DFT results

Zr2TaCo2Si3 in #36, -0.8% isotropic strain within the (001) plane | DFT (PBE) | density of states N(E) averaged over approximately E_F ± 0.4 eV: 0.643 states/eV per atom
NiPdGe2 in Pmn21, -3% biaxial strain in the (001) plane | SevenNet-l3i5 (machine-learned potential) | V/N: 15.0 Å³/atom